Simulation summary

GdZn2SiGe in P4/nmm
functional: LDA
remark: doubtful: it includes the strain energy of another functional's geometry
total energy with respect to the P4/mmm-ordered phase: 5.987 meV per atom

Ti3Ru2Cu in I4/mmm, I4/mmm-type order, 56% pairs of dissimilar atoms
functional: WC
remark: doubtful: it includes the strain energy of another functional's geometry
total energy with respect to the P4/mmm-ordered phase: 15.34 meV per atom

CdHgSe2 in R-3m
functional: PET-OMAD-S (machine-learned potential)
total energy with respect to the P4/mmm-ordered phase: 13.36 meV per atom

HfZrNb2Ga2 in P4/nmm
functional: LDA
remark: doubtful: it includes the strain energy of another functional's geometry
total energy with respect to the P4/mmm-ordered phase: 0.114 meV per atom

Pd2AgCu3 in I4/mmm, I4/mmm-type order, 56% pairs of dissimilar atoms
functional: vdW-DF
remark: doubtful: it includes the strain energy of another functional's geometry
total energy with respect to the P4/mmm-ordered phase: -3.656 meV per atom

CaSnS2 in Imma
functional: LDA
remark: doubtful: it includes the strain energy of another functional's geometry
total energy with respect to the P4/mmm-ordered phase: 26.41 meV per atom

Sc2MnPt9 in I4/mmm, I4/mmm-type order, 67% pairs of dissimilar atoms
functional: GGA-PBEsol
remark: not the ground state
total energy with respect to the P4/mmm-ordered phase: 12.04 meV per atom
Poisson's ratio (Voigt–Reuss–Hill average): 0.309
isotropic aggregate VP: 4.597 km/s
shear sound speed (polycrystalline): 2.416 km/s
Debye temperature from elastic constants: 325.0 K

Pb4SSeTe2 in P4mm
functional: PET-OMAD-S (machine-learned potential)
total energy with respect to the P4/mmm-ordered phase: -19.65 meV per atom

Ba3CaS4 in I4/mmm
functional: RPA@r2SCAN
total energy with respect to the P4/mmm-ordered phase: -2.253 meV per atom

Cu6MgGe in Amm2
functional: MS-B86bl
remark: doubtful: it includes the strain energy of another functional's geometry
total energy with respect to the P4/mmm-ordered phase: 5.107 meV per atom

Pb3CdS4 in P4/mmm, P4mm site ordering
functional: HSE
remark: doubtful: it includes the strain energy of another functional's geometry
total energy with respect to the P4/mmm-ordered phase: 0.003 meV per atom

Cu9In2Ge in I4/mmm, I4/mmm-type order, 56% pairs of dissimilar atoms
functional: SG4
remark: doubtful: it includes the strain energy of another functional's geometry
total energy with respect to the P4/mmm-ordered phase: 3.939 meV per atom